{"compound": "RuNiCuAl2", "space_group": "I4mm", "system": "(110) surface, 4.2 Å film", "method": "PBEsol", "E_surf [J/m2]": 2.15}
{"compound": "SrCoNiP2", "space_group": "I-4m2", "method": "PBEsol", "ΔHf [eV per atom]": -0.86}